When a trigonal magnesium chloride (0001)/trigonal gallium phosphate (0001) stack is calculated with r2SCAN+rVV10, the work of separation per unit area is 0.266 J/m², the minimum atom–atom distance between film and substrate is 2.58 Å and the interface dipole (ID) is -0.914 eV.